Calculated properties

bare, unpassivated amorphous HfO2, surface Hf atom (bonded to 5 O, and to Br of the adsorbate; 1.7 Å below the adsorbate-free surface's top heavy atom) beside reacted HBr (split into Br (on Hf) and H (on O)), areal coverage of 0.84 per square nanometer by HSE06 ΔSCF on r2SCAN+rVV10 geometries (remark: its lab check passed, but had no case like this; one small patch, and a learned potential made the glass; its calibration, in a metal, may not carry over; other products may be lower; less sure for a transition metal in a compound) → Hf 4f7/2 binding energy (referenced to the vacuum level of the adsorbate-free surface, calibrated to one measured line) 22.05 eV